DFT (PBEsol) gives trigonal TiWNbC3 (P3m1, no. 156) a min. optical phonon freq. at Γ (imag. as negative) of 110.4 cm-1.